DFT results

formula & case & method & remark & H/D KIE for the forward step at 125 °C & H/D KIE for the forward step at 400 °C \\
\hline
an O vacancy near the interface of GeO2 on Ge(001) & 0.6 Å into the amorphous GeO2 from interface 1, total charge 0, reaction: Ge-Ge + H2O → Ge-OH + H-Ge & r²SCAN + harmonic transition-state theory & one path at one site in one model; an end point may not be fully relaxed; may include a change elsewhere in the stack; the path dips below its start; only H's modes are counted, with one too many at the saddle; no tunnelling; not checked against measurements & 1.2 & 1.1 \\